Simulation summary

Q: What does r²SCAN+rVV10 give for Ca3MgTe4(111) surface in P4/mmm, tetragonal (a half-occupied layer of MgTe termination above CaTe)?
A: The γ_surf is 0.5 J m⁻².

Task: estimate the DFT-r2SCAN result for the (010) surface of Ca3Ag4In2 in C2/m (ending in Ca3Ag4In2 over Ca3Ag4In2).
Answer: γ_surf 0.8 J m⁻²

Q: What does DFT-r2SCAN give for Zr8Si(110) surface in I4/mmm, tetragonal (2 Zr termination above Zr)?
A: The γ_surf is 1.7 J m⁻².

Task: estimate the DFT-r2SCAN result for Hf2Nb2C3(20-1) surface in C2/m, monoclinic (Hf termination above C).
Answer: γ_surf 3.0 J m⁻²

Q: What does DFT-r2SCAN give for Ti6O(10-10) surface in P-31m, trigonal (2 Ti termination above Ti2O)?
A: The γ_surf is 2.1 J m⁻².

Q: What does DFT-r2SCAN give for xenotime yttrium phosphate(110) surface in I41/amd, tetragonal (2 O termination above YP)?
A: The γ_surf is 1.1 J m⁻².

Q: What does r²SCAN+rVV10 give for La2BiN(100) surface in P4/nmm, tetragonal (La2BiN termination above La2BiN)?
A: The γ_surf is 1.0 J m⁻².

Task: estimate the DFT-r2SCAN result for Zr6MnTe2(10-10) surface in P-62m, hexagonal (Zr termination above Te).
Answer: γ_surf 1.1 J m⁻²

Task: estimate the DFT-r2SCAN result for Bi2P4O13(110) surface in C2/c, monoclinic (2 O termination above Bi2O4).
Answer: γ_surf 0.3 J m⁻²

Task: estimate the DFT-r2SCAN result for LaCuMgS3(001) surface in P21/m, monoclinic (S termination above MgS).
Answer: γ_surf 0.5 J m⁻²

Q: What does r²SCAN+U+rVV10 give for K2Co(CO3)2·4H2O(100) surface in P21/c, monoclinic (H termination above O)?
A: The γ_surf is 0.3 J m⁻².

Q: What does DFT-r2SCAN give for Gd3AlO6(110) surface in Cmc21, orthorhombic (O termination above Gd, O and Al)?
A: The γ_surf is 1.1 J m⁻².

Q: What does r²SCAN+U give for the (111) facet of strontium iron niobate (Sr2FeNbO6) in Fm-3m, cubic (a half-occupied layer of Fe termination above SrO3)?
A: The γ_surf is 1.5 J m⁻².

Task: estimate the DFT-r2SCAN result for the (110) surface of Mg2PdO4 in Cmmm (ending in half a plane of Mg over 2 O).
Answer: γ_surf 1.5 J m⁻²

Task: estimate the DFT-r2SCAN result for the (101) surface of Ti2V2Ru in I4/mmm (ending in half a plane of Ru over V).
Answer: γ_surf 2.5 J m⁻²

Q: What does r²SCAN+U give for the (11-20) facet of cobalt orthogermanate (Co2GeO4) in R-3m, rhombohedral (a half-occupied layer of CoO2 termination above CoGeO2)?
A: The γ_surf is 1.6 J m⁻².

Task: estimate the r²SCAN+U result for the (010) surface of SrCaCrF7 in Pnma (ending in F over F and SrCaCrF3).
Answer: γ_surf 0.4 J m⁻²

Q: What does r²SCAN+U give for the (11-22) surface of SrCoRuO6 in P312 (ending in O over 2 O)?
A: The γ_surf is 0.6 J m⁻².

Q: What does DFT-r2SCAN give for the (100) surface of LiScSiO4 in Pnma (ending in Sc over 2 O)?
A: The γ_surf is 2.0 J m⁻².

Q: What does DFT-r2SCAN give for the (010) facet of manganese disulfide (MnS2) in Pnnm, orthorhombic (S termination above Mn)?
A: The γ_surf is 0.3 J m⁻².

Task: estimate the DFT-r2SCAN result for Mg4P6N12Se(110) surface in I-43m, cubic (a half-occupied layer of P termination above 2 N).
Answer: γ_surf 2.5 J m⁻²

Q: What does DFT-r2SCAN give for BaIr2B2(001) surface in I4/mmm, tetragonal (a half-occupied layer of Ba termination above B)?
A: The γ_surf is 0.9 J m⁻².

Task: estimate the DFT-r2SCAN result for Ti6In2N(10-11) surface in P-3m1, trigonal (2 Ti termination above In).
Answer: γ_surf 2.0 J m⁻²

Q: What does DFT-r2SCAN give for L21 SmAu2In(110) surface (SmAu2In termination above SmAu2In)?
A: The γ_surf is 1.0 J m⁻².

Q: What does DFT-r2SCAN give for the (100) facet of strontium thiocyanate (Sr(SCN)2) in C2/c, monoclinic (S termination above C)?
A: The γ_surf is 0.2 J m⁻².

Q: What does DFT-r2SCAN give for A-type yttrium oxide(01-11) surface (O termination above Y)?
A: The γ_surf is 1.0 J m⁻².
Measurements on Y2O3 (cubic, Ia-3) find a mean surface energy of 1.66 J/m² (surface enthalpy).

Task: estimate the DFT-r2SCAN result for γ-magnesium orthogermanate(110) surface (a half-occupied layer of MgO2 termination above MgGeO2).
Answer: γ_surf 2.1 J m⁻²

Q: What does DFT-r2SCAN give for CoNi3Si4(100) surface in P21/m, monoclinic (a half-occupied layer of Ni termination above Si)?
A: The γ_surf is 2.7 J m⁻².

Task: estimate the DFT-r2SCAN result for the (001) surface of Ba3In2O6 in I4/mmm (ending in O over Ba).
Answer: γ_surf 0.7 J m⁻²

Task: estimate the DFT-r2SCAN result for rock salt ytterbium monosulfide(111) surface (a half-occupied layer of S termination above Yb).
Answer: γ_surf 1.6 J m⁻²

Task: estimate the DFT-r2SCAN result for the (010) surface of Cu2WO4 in P-1 (ending in half a plane of O over half a plane of O and CuW).
Answer: γ_surf 0.2 J m⁻²

Task: estimate the DFT-r2SCAN result for LiPrGe2(001) surface in Pnma, orthorhombic (Ge termination above Pr).
Answer: γ_surf 1.1 J m⁻²